PBE predicts that CdHg5S6 (#6) has a mass density of 6.766 g/cm^3, a ⟨d_NN⟩ of 2.586 Å, a lattice constant a of 7.321 Å, a b-axis length of 4.232 Å, a unit-cell parameter c of 10.36 Å and a lattice parameter β (conventional cell) of 90.05 deg.
PBE gives Ru3Rh2NiAl6 (Immm) an average volume per atom of 13.3 A^3/atom.
revPBE gives CuNb (#221) (remark: doubtful) a D(E) averaged from about 0.2 eV below to about 0.2 eV above E_F of 0.666 states/eV per atom.
PBE gives Ho2S5V (#55) a lattice constant a of 7.716 Å, a b-axis length of 10.96 Å and a unit-cell parameter c of 3.649 Å.
PBEsol gives HfZrO4 (P21/m) (+1.6% biaxial strain in the (001) plane) a lattice constant a of 5.236 Å, a b-axis length of 3.627 Å, a unit-cell parameter c of 7.049 Å, a mass density of 8.278 g/cm^3, a ⟨d_NN⟩ of 2.057 Å and a smallest first-neighbour distance of zirconium of 2.053 Å.
revPBE gives B2 AlNi (#221) a D(E) averaged from about 0.2 eV below to about 0.2 eV above E_F of 0.417 states/eV per atom and an avg. Fermi velocity v_F of 7.278 10⁵ m/s.
r2SCAN predicts that ISbZn2 (#187) (under 0.5 GPa) has a D(E_F) of 0.236 states/eV per atom and an avg. Fermi velocity v_F of 6.338 10⁵ m/s.
rigid-ion Morse (force field) predicts that O3SiZn (#155) has a bulk modulus B_0 of 219 GPa. When O3SiZn (ilmenite) is measured, the bulk modulus is 216 GPa (K' assumed 4, static compression XRD).
PBE predicts that GaN2Y (#156) has an average volume per atom of 15.1 A^3/atom.
r2SCAN gives AsGe2P3Zn2 (#5) a directionally averaged hole effective mass (harmonic mean) of 0.210 m0.
LDA predicts that Hf5Si3 (#193) has a mass density of 11.51 g/cm^3, a ⟨d_NN⟩ of 2.675 Å, a lattice constant a of 7.770 Å, a unit-cell parameter c of 5.393 Å and an average Hf-site bond length (first coordination sphere) of 2.760 Å. When Hf5Si3 (P63/mcm) is measured, the density is 10.8 g/cm³ (D8_8, possibly stabilised by C, N, O or B impurities, X-ray density) and a = 7.89, c = 5.55 Å (Mn5Si3 type).
vdW-DF2 gives NbMo3Se8 (Pmm2) a calculated band-gap energy of 0.00 eV.
PET-OMat-S (machine-learned potential) predicts that SnSi2 (Fm-3m) (at 3 GPa) has an average volume per atom of 22.8 A^3/atom.
PBEsol gives Lu2ScAlO6 (I4/m) (at 8 GPa) (remark: doubtful) a directionally averaged hole effective mass (harmonic mean) of 1.304 m0.
PBE predicts that BrMoTe (#216) has an average volume per atom of 25.7 A^3/atom.
PET-OMAD-S (machine-learned potential) predicts that CuInP4Sn2 (#82) has a lowest zone-center optical phonon frequency (negative if imaginary) of 70.87 cm-1.